Ni2In-type MnFeGe in P63/mmc
functional: WC
electronic density of states near the Fermi level (within about 0.2 eV): 1.237 states/eV per atom
spin polarisation in the vicinity of the Fermi level: -33.36 %
maximum site-projected spin moment: 2.679 Bohr magnetons

CoZn in Pmmn
functional: PBEsol
electronic density of states near the Fermi level (within about 0.2 eV): 0.655 states/eV per atom
average Fermi velocity: 3.331 10⁵ m/s
spin polarisation in the vicinity of the Fermi level: -34.79 %
maximum site-projected spin moment: 1.312 Bohr magnetons

Pd3In2 in Fddd, on the lattice of Au3In2
functional: r²SCAN
electronic density of states near the Fermi level (within about 0.2 eV): 0.425 states/eV per atom

B8 aluminum arsenide
functional: PBEsol
electronic density of states near the Fermi level (within about 0.2 eV): 0.215 states/eV per atom
average Fermi velocity: 6.396 10⁵ m/s
Voigt–Reuss–Hill shear modulus: 37.80 GPa
E_Hill: 99.56 GPa
C11: 142.9 GPa
C12: 60.90 GPa
observed: AlAs (F-43m): shear modulus 42.4 GPa, Young's modulus 116 GPa

InGa3PNAs2 in Pmm2
functional: PBEsol
electronic density of states near the Fermi level (within about 0.2 eV): 0.067 states/eV per atom

RhNi7 in Fm-3m
functional: r2SCAN-L
electronic density of states near the Fermi level (within about 0.2 eV): 1.409 states/eV per atom
spin polarisation in the vicinity of the Fermi level: -70.98 %
maximum site-projected spin moment: 0.803 Bohr magnetons

BaPtSi3 in I4mm
functional: HSE06
electronic density of states near the Fermi level (within about 0.2 eV): 0.286 states/eV per atom

Hf2ZrVN4 in Pmmm, at 9 GPa
functional: LDA
electronic density of states near the Fermi level (within about 0.2 eV): 0.497 states/eV per atom
maximum site-projected spin moment: 0.000 Bohr magnetons

ScNi2Ga7 in I4/mmm, on the lattice of ScPt2Ga7
functional: AM05
electronic density of states near the Fermi level (within about 0.2 eV): 0.307 states/eV per atom

Hf2Zr2C3O in R-3m, at 5 GPa
functional: HISS+SOC
electronic density of states near the Fermi level (within about 0.2 eV): 0.221 states/eV per atom

Zr3GeAs in Cmcm
functional: PBEsol
electronic density of states near the Fermi level (within about 0.2 eV): 0.759 states/eV per atom
Voigt–Reuss–Hill shear modulus: 37.43 GPa
E_Hill: 101.8 GPa
Hill-averaged Poisson ratio: 0.359
isotropic aggregate V_P: 4.997 km/s
transverse wave speed c_T in a polycrystalline solid: 2.343 km/s

RhAlCu2 in Pmm2, -2% biaxial strain in the (001) plane
functional: PBEsol
electronic density of states near the Fermi level (within about 0.2 eV): 0.404 states/eV per atom
E(ε) − E(0): 9.718 meV/atom
average in-plane stress (σ_xx + σ_yy)/2 (tensile > 0): -6.143 GPa

CdSc2CSn in P4/mmm
functional: WC
electronic density of states near the Fermi level (within about 0.2 eV): 0.274 states/eV per atom

VMn2Ge in P4/mmm, +1.2% biaxial strain in the (100) plane
functional: OFR2
remark: doubtful
electronic density of states near the Fermi level (within about 0.2 eV): 0.523 states/eV per atom
average Fermi velocity: 2.565 10⁵ m/s
spin polarisation in the vicinity of the Fermi level: -91.71 %
maximum site-projected spin moment: 0.862 Bohr magnetons
E(ε) − E(0): 4.016 meV/atom
average in-plane stress (σ_xx + σ_yy)/2 (tensile > 0): 4.964 GPa

TiCoPtAl in Pmma, +1.5% uniaxial strain along [010]
functional: HSE06
electronic density of states near the Fermi level (within about 0.2 eV): 0.288 states/eV per atom

La2Zn5In3 in P-4m2
functional: SOGGA
remark: doubtful
electronic density of states near the Fermi level (within about 0.2 eV): 0.336 states/eV per atom